Calculations on a (100)-oriented surface of Hf2Co2Au intermetallic (space group #127) (10.4 Å thick layer) with PBEsol yield a surface energy of 2.24 J m⁻².
With EAM (force field), we obtain for a (110)-oriented surface of Pd2Au2Ag3 intermetallic (space group #12) (7.3 Å thick layer) a surface energy of 1.43 J m⁻².